At the r2SCAN-D4/SMD//B3LYP-D4 with no outer waters level, the aqueous conversion of [Cu(C4H13N3)(H2O)2]²⁺ (square pyramidal, doublet, ligand bound by 3 amine N) to [Cu(C4H13N3)(H2O)3]²⁺ (octahedral, doublet, ligand bound by 3 amine N) (balanced by liquid water; ligand, in any protonation state: diethylenetriamine) (remark: not checked against measurements) shows a standard Gibbs energy change (ΔG°, 25 °C) of 5.8 kJ mol⁻¹.
According to r2SCAN+rVV10, wurtzite GaN with 8.33% Zn and 8.33% Ti on the cation sublattice ((0001) film, biaxial strain ε = -2%, one Ga₄₀Zn₄Ti₄N₄₈ quasirandom cell, no domain walls) (remark: not checked against measurements) has a piezoelectric tensor component e33 of 0.60 C/m2, a piezoelectric tensor component e31 of -0.62 C/m2, a piezoelectric tensor component e15 of -0.36 C/m2 and a piezoelectric modulus e31,f of a laterally clamped film of -0.80 C/m2.
At the ωB97X-D3(BJ) level, gaseous Hf(NHSi(NH2)3)(CH3)2Cp shows a molecular dipole moment of 2.83 D.
According to r2SCAN-D4/SMD//B3LYP-D4, the aqueous cleavage of the Sn-O bond of Sn(OH)3-OZn(OH)(H2O)2 (a cluster model of an oxide of In, Ga, Zn or Sn, such as IGZO or ITO) by H3PO4 (extra explicit waters: 3, etchant: 1 M, path: new group binds to the metal first) (remark: this method missed its lab check; no saddle was found, so a constrained structure stands in for it; includes the metal's uptake of water; the metal may hold too few waters; forms with a further bridge, which can be much lower, were left out) has a ΔG‡(TS1) vs. separated reactants (Sn–O formation, 25 °C) of -102.2 kJ mol⁻¹.
According to rev-vdW-DF2, CH4 adsorbed on Ru(0001) precovered with 13.8 CH per nm² (1.02 nm² cell) has a C-H bond length of the adsorbed species of 1.10 Å.
At the ωB97M-V/SMD//B3LYP-D4 level, the first transition state in the aqueous cleavage of the Si-N bond of SiF3-NHSiH3 (a cluster model of silicon nitride) by OH⁻ with N(CH3)4⁺ (3 further explicit waters, etchant at 1 mol/L, its parts already together, associative path; at this point: Si-O forms and H transfer) shows a Wiberg bond order (WBO) of the silicon–nitrogen bond to the leaving group of 0.88, a charge of the central Si in Knizia's intrinsic atomic orbital scheme of 2.04 e, a leaving N atom charge (IAO) of -1.23 e and a Wiberg index of the developing Si···O bond of 0.07.
According to rev-vdW-DF2//r2SCAN+rVV10, SiMe2(NMe2)2 adsorbed on bare rutile TiO2(110) (coverage 0.87 per nm², intact) (remark: not checked against measurements; depends on the slab's thickness) has an adsorption energy, negative when adsorption is favourable of -1.08 eV.
At the r²SCAN level, an O atom (bonded to 1 In, 1 Ga and 1 Zn; 3.97 Å from the defect) at interstitial H (charge -1; as a hydroxyl; nearest metals Ga at 2.3 Å, Zn at 2.5 Å, Ga at 2.7 Å, Ga at 2.8 Å and Zn at 3.0 Å) in low-density a-InGaZnO₄ (ρ = 4.75 g/cm³) (remark: such values missed their lab check; a learned potential made the glass; it may ionize in a larger cell; metals trap two of the electrons, and in HSE06 such forms are almost never as stable as charge +1; includes a lasting rearrangement of the glass) shows a ¹⁷O QCC (C_Q) of 5.01 MHz and a ηQ of 0.66.
According to GGA-PBEsol, Cu migration by the vacancy mechanism in alpha-Ti (P63/mmc) (path: the lowest for long-range travel within one plane, on Ti's site, paired with a vacancy of Ti) has a barrier height for migration of 0.85 eV.
At the spin-polarized r2SCAN+rVV10 on geometries relaxed without spin level, a wurtzite-phase AlN(0001) capacitor with NiO₂-terminated LaNiO₃(001) top and bottom electrodes shorted together (8 cation planes thick, cubic perovskite LaNiO3 strained to fit the film, single domain) (remark: the same calculation in HSE06 missed its lab check; an electrode reconstructed; an interface reacted; sensitive to spin) shows a conduction-band offset from the electrode Fermi level (P away from the interface) of 3.47 eV, a Schottky barrier for electrons ΦBn (P toward the contact) of 3.32 eV, a hole barrier height for polarization directed away from the interface of 1.46 eV and a hole SBH at the interface on the head side of the polarization vector of 1.61 eV.
At the r²SCAN level, the Sn–F complex (Sn_Si–Fᵢ) in α-quartz SiO₂ (charge -1, atom: F with 1 Sn at 1.99 Å and 2 O at 2.47 to 2.57 Å, part of the defect) shows a ground-state Bader charge of F of -0.78 e.
According to r2SCAN on r2SCAN+rVV10 geometries, B dopant on the Al sublattice at the (101̄0)-plane 180° domain wall in wurtzite AlN (IDB*-type zigzag wall, +4% biaxial c-plane strain, defect charge 0, wall area per defect 94 Å²) (remark: not checked against measurements) has a defect binding energy at the domain wall, where positive values favor binding of 0.057 eV and an absolute energy difference between the two domains of 0.000 eV.
According to transition-state theory on ωB97M-V//PBE0-D3(BJ) with Lindemann falloff, the gas-phase reaction Zn(C2H5)(dmap) → ZnH(C2H5) + CH3N(CH3)CH2C(CH3)O (dmap: 1-dimethylamino-2-propoxide) (remark: this method missed its lab check on main-group rates; the saddle lies below the separated products) has a log10 k (s⁻¹) at 300 °C in 100 Pa N₂ of 0.1.
According to r2SCAN-D4//ωB97X-D3(BJ), the gas-phase dissociative ionization e⁻ + AcOnBu → CH3CH2CH2CH2O + CH3CO⁺ + 2 e⁻ (parent molecule: butyl acetate) has a reaction threshold energy from thermochemistry at 0 K of 11.05 eV.
At the r2SCAN+rVV10 level, an F atom (in C2HF3O2; bonded to C; one of 3 alike) of reacted CF3COOH (inserted into a surface Si-Si bond) on Si(100)-(2×1), with one Cl on each dimer atom (coverage 0.85 per nm²) (remark: other products may be lower) shows a r(F-C) of 1.35 Å and a vertical distance above the highest heavy atom of the adsorbate-free surface of 1.6 Å.
According to HSE06 on r2SCAN+rVV10 geometries, polar orthorhombic Hf₀.₅Zr₀.₅O₂ (space group 29) with cation-site Y at 6.25% and compensating O vacancies on 1.56% of the O sublattice ((111) film, 0% biaxial strain, Hf₁₅Zr₁₅Y₂O₆₃ SQS cell, homogeneous polarization switching via the tetragonal phase) has a computed energy gap (at the transition state) of 5.31 eV.
At the ωB97M-V//ωB97X-D3(BJ) level, the gas-phase dissociation GeF2(NH2) → GeF(NH2) + F (remark: not checked against measurements) shows an energy required to break the bond at T = 0 K of 3.05 eV.
According to harmonic transition-state theory on r2SCAN+rVV10//rev-vdW-DF2, the reaction Si2H6* → SiH3SiH2* + H* on Mo(111) (remark: the same calculation in rev-vdW-DF2 missed its lab check on barriers; it probably has a faster way to split) has a log10(kf/s⁻¹) at 200 °C of 12.5, a log10(kf/s⁻¹) at 300 °C of 12.6, a log10(kf/s⁻¹) at 400 °C of 12.7, a log10 of the reverse rate coefficient in s⁻¹ per surface site at 300 °C, for unit coverages of the reacting species of -3.3 and a common logarithm of the reaction probability per molecule striking the surface from the gas at 300 °C of 0.0.
At the PBE0-D3(BJ)//ωB97X-D3(BJ) level, the gas-phase dissociative ionization e⁻ + Me2C=CH2 → CH3C(CH)CH3 + H⁺ + 2 e⁻ (parent molecule: isobutene) shows a reaction threshold energy from thermochemistry at 0 K of 18.27 eV.
According to r²SCAN, Ni on the Cu site (Ni_Cu) in CuAl (C2/m) (copper site, Wyckoff 2a, monoclinic angle β = 125°) (remark: not checked against measurements) has a formation energy relative to the most stable Ni site in the extreme Cu-rich limit, where a native defect has zero formation energy of 0.16 eV, a formation energy relative to the most stable Ni site in the extreme Al-rich limit, where a native defect has zero formation energy of 0.16 eV and a relative formation energy of Ni (most stable site = 0) at chemical potentials midway between the two limits of 0.16 eV.
According to HSE06 on r2SCAN geometries, a Ga atom (bonded to 4 O; 2.72 Å from the defect) at interstitial H (charge -1; as H on metal; nearest metals Ga at 1.6 Å, Ga at 2.0 Å, Ga at 2.7 Å, Ga at 2.8 Å and Ga at 3.2 Å) in a-Ga₂O₃ (remark: such values missed their lab check; a learned potential made the glass; usually not the lowest form at this charge) has a ⁷¹Ga C_Q of -23.1 MHz.
According to rev-vdW-DF2//r2SCAN+rVV10, the reaction N-H* + Sn(NMe2)4 → N-Sn(NMe2)3* + HNMe2 (first ligand exchange) on NH₂- and H-covered AlN(101̄0), each outermost Al bearing one NH₂ and each outermost N one H (A = 0.93 nm² per surface cell) (remark: not checked against measurements) has an E_ads before reaction (negative = bound) of -0.73 eV, an E_rxn (separated products vs. separated reactants) of -0.32 eV, a reaction energy at the most stable site found, from separated reactants to separated products of -0.60 eV, a ΔE_rxn from the separated reactants to the adsorbed products, prior to desorption of -0.25 eV and a product desorption energy of -0.06 eV.
According to r2SCAN+rVV10, atomic hydrogen adsorbed on the clean (111) facet of Pt (surface coverage 0.94 /nm²) (remark: the program warned about an electronic state) has a total Bader charge summed over the adsorbate atoms, net of nuclear charge of -0.06 e, a work function change upon adsorption of -0.03 eV and an adsorbate magnetic moment, Hirshfeld spin analysis, magnitude of 0.00 Bohr magnetons.
According to HSE, La on the Hf site (La_Hf) in ferroelectric orthorhombic HfO₂ (remark: not checked against measurements) has a lowest stable net charge of -1 e.